DFT results

MACE-MPA-0 (machine-learned potential) predicts that MgScHf (I4mm) has a lowest ω_opt(Γ) (< 0 if imaginary) of 151.9 cm⁻¹. MACE-MPA-0 (machine-learned potential) predicts that B1 C1 Co1 Sc1 (Pm, monoclinic) (Pm-type order, 100% pairs of dissimilar atoms) has a lowest ω_opt(Γ) (< 0 if imaginary) of 71.10 cm⁻¹. MACE-MPA-0 (machine-learned potential) gives EuNi4Sb2 (I4/mcm) a lowest ω_opt(Γ) (< 0 if imaginary) of 40.69 cm⁻¹. r²SCAN gives Ta1 Zn3 (P-6m2, hexagonal) a lowest ω_opt(Γ) (< 0 if imaginary) of 74.11 cm⁻¹.